Simulation summary

We ran HSE06 hybrid DFT on the cesium potassium gold chloride CsK3AuCl3 (space group Pm-3m) (-3% (111) biaxial strain) and found that its calculated smallest direct gap is 4.695 eV.
When Cs2NaAlBr6 (space group Fm-3m) is calculated with DD-r2SCANH, the calculated smallest direct gap is 5.440 eV.
We ran HSE06 hybrid DFT on the barium calcium telluride BaCa3Te4 (space group P4/mmm) (at a pressure of 2 GPa) and found that its calculated smallest direct gap is 2.058 eV.
When BaPdTe2O6 (space group C2/c) is calculated with SCAN0, the calculated smallest direct gap is 4.580 eV.
We ran HSE06 hybrid DFT on SnZn4Te5 (space group P3m1) (remark: doubtful: the run may have ended in a false, metastable or unconverged electronic or spin state) and found that its calculated smallest direct gap is 1.003 eV.
When Mg2CdZnSe4 (space group Amm2) is calculated with HSE06 hybrid DFT, the calculated smallest direct gap is 2.551 eV.
When AgHS (space group Aem2) (-1.5% (100) biaxial strain) is calculated with DFT-LDA (remark: doubtful: it relaxed to a cell whose proportions differ from the given one's by over 8%), the calculated smallest direct gap is 1.904 eV.
When HfSn3O8 (space group P-4m2) (-1.5% uniaxial strain along [001], other dimensions held) is calculated with GGA-PBEsol, the calculated smallest direct gap is 2.535 eV.
When the potassium sodium lead bromide KNaPb2Br6 (space group R3) (uniaxially strained by +2.4% along [1-100], zero transverse strain) is calculated with LC-ωPBE, the calculated smallest direct gap is 7.961 eV.
We ran HISS on Si2CN4 (space group Aea2) (-2.4% uniaxial strain along [100]) and found that its calculated smallest direct gap is 6.583 eV, its energy relative to the unstrained cell is 3.780 meV/atom and its uniaxial stress, positive in tension is -3.851 GPa.
We ran HSE06 hybrid DFT on the hafnium tin oxide HfSn2O6 (space group P-31m) (uniaxially strained by +2.4% along [0001], zero transverse strain) and found that its calculated smallest direct gap is 4.761 eV, its energy relative to the unstrained cell is 5.361 meV/atom and its uniaxial stress, positive in tension is 5.875 GPa.
When the indium gallium aluminum oxide InGa2AlO6 (space group R-3) is calculated with HSE06 hybrid DFT, the calculated smallest direct gap is 4.686 eV.